First-principles data

According to r²SCAN+SOC, the (100) surface of W2B3 (space group Imm2) (6.1 Å film) has a density of states within about 0.2 eV of the Fermi level of 0.270 states/eV per atom.
According to r²SCAN+D3(BJ), the (010) face of Sr-Mg-In compound SrMg$_{5}$In$_{2}$ (space group Immm, orthorhombic) (13.0 Å film) has a density of states within about 0.2 eV of the Fermi level of 0.456 states/eV per atom.
According to DFT-LDA, the (110) face of Co-Al compound Co$_{3}$Al (space group Fm$\bar{3}$m, cubic) (7.9 Å film) has a density of states within about 0.2 eV of the Fermi level of 1.375 states/eV per atom, a spin polarisation near the Fermi level of -60.90 % and a largest spin moment on one atom of 1.621 μB.
At the vdW-DF-cx level, the (110) face of V-Ru-Zn compound VRu$_{2}$Zn (space group Fm$\bar{3}$m, cubic) (8.4 Å film) shows a density of states within about 0.2 eV of the Fermi level of 0.838 states/eV per atom.
At the hybrid DFT (HSE06) level, the (010) face of Ag-Zn-Ga compound Ag$_{6}$ZnGa$_{5}$ (space group C2/m, monoclinic) (8.7 Å film) shows a density of states within about 0.2 eV of the Fermi level of 0.267 states/eV per atom.
According to hybrid DFT (HSE06), the (001) face of uranium boride UB$_{12}$ (space group Fm$\bar{3}$m, cubic) (7.4 Å film) has a density of states within about 0.2 eV of the Fermi level of 0.400 states/eV per atom.
At the r²SCAN+SOC level, the Ca-Pt-Zn compound CaPtZn$_{3}$ (space group Cmcm, orthorhombic) shows a density of states within about 0.2 eV of the Fermi level of 0.346 states/eV per atom.
At the DFT (r2SCAN) level, the (110) face of Ti-Ta-Rh compound Ti$_{2}$TaRh$_{3}$ (space group P4/mmm, tetragonal) (6.2 Å film) shows a density of states within about 0.2 eV of the Fermi level of 0.700 states/eV per atom.
According to LDA (VWN), CaAg2Sn (space group Pmmn) has a density of states within about 0.2 eV of the Fermi level of 0.251 states/eV per atom.
According to DFT (PBEsol), the (100) face of Mg-Rh-Cu compound Mg$_{4}$Rh$_{3}$Cu (space group I4/mmm, tetragonal) (4.4 Å film) has a density of states within about 0.2 eV of the Fermi level of 0.916 states/eV per atom.
According to r²SCAN+D3(BJ), the Rh-Pd compound Rh$_{4}$Pd (space group Immm, orthorhombic) has a density of states within about 0.2 eV of the Fermi level of 1.382 states/eV per atom.
According to DFT (PBEsol), IrRh8 (space group I4/mmm) has a density of states within about 0.2 eV of the Fermi level of 1.188 states/eV per atom, a shear modulus (Hill average) of 183.3 GPa, a Young's modulus (Hill average) of 458.5 GPa, an elastic constant C11 of 573.2 GPa, an elastic constant C12 of 131.6 GPa and an elastic constant C13 of 213.5 GPa.
At the DFT (r2SCAN) level, the Ta-V-W compound TaVW$_{4}$ (space group P4/mmm, tetragonal) shows a density of states within about 0.2 eV of the Fermi level of 0.418 states/eV per atom.
According to hybrid DFT (HSE06), the Fe-Co-Ni compound FeCoNi$_{4}$ (space group Pmm2, orthorhombic) has a density of states within about 0.2 eV of the Fermi level of 0.381 states/eV per atom, a spin polarisation near the Fermi level of -44.92 % and a largest spin moment on one atom of 3.293 μB.
At the DFT (PBEsol) level, the (100) face of Ag-Cu-Zn compound AgCuZn$_{2}$ (space group I$\bar{4}$m2, tetragonal) (7.4 Å film) shows a density of states within about 0.2 eV of the Fermi level of 0.304 states/eV per atom.
According to DFT (r2SCAN), a (010) film of iron cobalt boride FeCo$_{2}$B (about 10 Å thick, with Mn for the outermost Co) has a density of states within about 0.2 eV of the Fermi level of 0.668 states/eV per atom, a spin polarisation near the Fermi level of -37.16 % and a largest spin moment on one atom of 3.710 μB.
According to DFT-LDA, the (110) surface of ZrPd2In (space group P4/mmm) (9.6 Å film) has a density of states within about 0.2 eV of the Fermi level of 0.691 states/eV per atom.
According to hybrid DFT (HSE06), the (100) face of Ta-Nb-Fe compound Ta$_{3}$Nb$_{2}$Fe (space group Cmmm, orthorhombic) (9.0 Å film) has a density of states within about 0.2 eV of the Fermi level of 0.760 states/eV per atom, a spin polarisation near the Fermi level of 8.35 % and a largest spin moment on one atom of 3.010 μB.
According to DFT (r2SCAN), the (010) face of hafnium titanium molybdenum nitride Hf$_{2}$TiMoN$_{2}$ (space group Amm2, orthorhombic) (7.5 Å film) has a density of states within about 0.2 eV of the Fermi level of 0.641 states/eV per atom.
According to DFT (PBEsol), the (100) face of Y-Ir-Zn compound YIrZn (space group Cmcm, orthorhombic) (8.3 Å film) has a density of states within about 0.2 eV of the Fermi level of 0.451 states/eV per atom.
According to DFT (r2SCAN), the (100) face of V-Ni compound V$_{8}$Ni (space group I4/mmm, tetragonal) (17.4 Å film) (remark: doubtful: the cells may be in different spin or electronic states, so their differences needn't come from the stated change) has a density of states within about 0.2 eV of the Fermi level of 1.202 states/eV per atom.
At the DFT (PBEsol) level, a (100) film of YHfSb (about 8 Å thick (on the ordered crystal's own axes), with Sc for the outermost Y) shows a density of states within about 0.2 eV of the Fermi level of 1.258 states/eV per atom.
According to DFT (PBEsol), the Ca-Mg-Pd compound Ca$_{2}$MgPd$_{2}$ (space group Immm, orthorhombic) has a density of states within about 0.2 eV of the Fermi level of 0.423 states/eV per atom.
At the AM05 level, the (10-10) surface of MnCo (space group P-3m1) (4.2 Å film) (remark: doubtful) shows a density of states within about 0.2 eV of the Fermi level of 1.464 states/eV per atom, a spin polarisation near the Fermi level of -15.44 % and a largest spin moment on one atom of 1.906 μB.
According to HISS, the HfNb$_{3}$C$_{2}$N$_{2}$ (010) surface (space group Cm, monoclinic) (4.6 Å film) has a density of states within about 0.2 eV of the Fermi level of 0.511 states/eV per atom.
According to DFT (r2SCAN), the (11-20) surface of Pd3Ni4 (space group R3m) (6.6 Å film) has a density of states within about 0.2 eV of the Fermi level of 0.817 states/eV per atom, a spin polarisation near the Fermi level of -62.70 % and a largest spin moment on one atom of 1.242 μB.
According to r²SCAN+rVV10, MgScZr (space group P4/nmm) has a density of states within about 0.2 eV of the Fermi level of 0.802 states/eV per atom.
At the r²SCAN+SOC level, the (001) face of La-Y-Sc compound La$_{4}$Y$_{4}$Sc (space group I4/mmm, tetragonal) (5.1 Å film) (remark: doubtful) shows a density of states within about 0.2 eV of the Fermi level of 1.952 states/eV per atom.
According to DFT-LDA, the (11-20) surface of Co2Cu5 (space group R-3m) (6.2 Å film) has a density of states within about 0.2 eV of the Fermi level of 0.654 states/eV per atom, a spin polarisation near the Fermi level of -47.04 % and a largest spin moment on one atom of 1.794 μB.
According to optB88-vdW, the Hf-Ru-Au compound Hf$_{2}$RuAu$_{6}$ (space group C2/m, monoclinic) has a density of states within about 0.2 eV of the Fermi level of 0.363 states/eV per atom.
According to HSEsol, the (001) surface of ScPd (space group Cmcm) (8.9 Å film) has a density of states within about 0.2 eV of the Fermi level of 0.625 states/eV per atom.
According to HSEsol, the (100) face of In-Sn compound In$_{2}$Sn$_{5}$ (space group Immm, orthorhombic) (8.4 Å film) has a density of states within about 0.2 eV of the Fermi level of 0.388 states/eV per atom.